With HSE06, we obtain for monoclinic HfTiAu₂ (No. 12) (+3.6% [100] uniaxial strain) a computed band-gap energy of 0.00 eV.
With HSE06, we obtain for BaPd2S4 (P21/m) (+0.8% biaxial strain in the (001) plane) a computed band-gap energy of 1.75 eV.
With r2SCAN, we obtain for rhombohedral Ti₆PdSn (No. 148) a computed band-gap energy of 0.00 eV.
Calculations on triclinic Mg₂Zn₃Te₂O₃ (No. 1) with DD-r²SCANH yield a computed band-gap energy of 1.91 eV.
Calculations on orthorhombic C₂H₂N₂S (No. 62) (P = 2 GPa) with rVV10 yield a computed band-gap energy of 1.99 eV.
Calculations on monoclinic C₆H₈N₂O₂ (No. 14) (P = 1 GPa) with HSE12s yield a computed band-gap energy of 3.18 eV.
In the lab, unstrained NbGe2 (phase not stated) shows a band gap of 0 eV (metallic, no gap). With HSE06, we obtain for tetragonal NbGe₂ (niobium digermanide) (No. 139) (-0.75% isotropic strain within the (001) plane) a computed band-gap energy of 0.00 eV.
Calculations on triclinic AgCd₂AlSe₄ (No. 1) (P1 chemical order, 50% hetero-pairs) with HSE06 yield a computed band-gap energy of 1.16 eV.
Calculations on MgLa2SnO6 (R-3) with DSH yield a computed band-gap energy of 7.04 eV.
With HSE06, we obtain for trigonal LaAuSeSO₈ (No. 156) a computed band-gap energy of 3.26 eV.
With LDA, we obtain for Cu2HgGeTe4 (Ama2) a computed band-gap energy of 0.00 eV.
Calculations on cubic HfPdPtAl (No. 216) with HSE06 yield a computed band-gap energy of 0.00 eV.
Calculations on C12H32N2S9 (C2) with HSE03 yield a computed band-gap energy of 2.92 eV.
With HSE06, we obtain for trigonal Sb₃GaN₄ (No. 156) a computed band-gap energy of 0.84 eV.
With LDA, we obtain for tetragonal Ti₄CoCu₈Al₃ (No. 123) a computed band-gap energy of 0.00 eV.
Calculations on cubic WIr₃ (No. 221) with LDA yield a computed band-gap energy of 0.00 eV.
With HSE06, we obtain for Mg3La3CoPd2 (P-62m) a computed band-gap energy of 0.00 eV.
Calculations on orthorhombic PuIn₂ (No. 65) (under biaxial strain of +2.25% in the (100) plane, other dimensions fixed) with HSEsol (remark: not the ground state) yield a computed band-gap energy of 0.00 eV.
Calculations on Zn3InAlSe6 (R3) (-1.5% biaxial strain in the (0001) plane) with r2SCAN yield a computed band-gap energy of 1.93 eV.
Calculations on monoclinic SrCa₃Ru₂Ga₂ (No. 8) (applied [010]–[100] shear of +2.25%) with HSE06 yield a computed band-gap energy of 0.00 eV.
Calculations on cubic CdHg₃S₄ (No. 215) (-3% isotropic strain within the (110) plane) with HSE06 yield a computed band-gap energy of 0.78 eV.
With r2SCAN, we obtain for orthorhombic Sc₈BiSbTe₆ (No. 42) (+2% [010] uniaxial strain, lateral dimensions fixed) a computed band-gap energy of 0.00 eV.
With GW (G0W0@r²SCAN), we obtain for CTe2 (Pbcn) (-1.6% biaxial strain in the (001) plane) a computed band-gap energy of 2.14 eV.
With HLE17, we obtain for orthorhombic YRuAu (No. 74) (at the lattice parameters of YRuIr) a computed band-gap energy of 0.00 eV.
Calculations on monoclinic Ba₅BiPO₂ (No. 8) with optB88-vdW yield a computed band-gap energy of 1.26 eV.
With HSEsol, we obtain for LiAuSe (Cmcm) a computed band-gap energy of 1.63 eV.
Calculations on orthorhombic SrNb₂O₅ (No. 65) with HISS yield a computed band-gap energy of 0.00 eV.
With rev-vdW-DF2, we obtain for cubic KCl₂ (No. 225) a computed band-gap energy of 0.00 eV.
With HSEsol, we obtain for Ti4CoNi8Al3 (P4/mmm) (at 8 GPa) a computed band-gap energy of 0.00 eV.
With evGW0@r²SCAN, we obtain for ScInB2O6 (R-3) a computed band-gap energy of 6.70 eV.
With r2SCAN, we obtain for Sr6AlGaO2 (I4/mmm) a computed band-gap energy of 0.00 eV.
With HSE06+D3(BJ), we obtain for Zn2SnGeS6 (R3) a computed band-gap energy of 1.97 eV.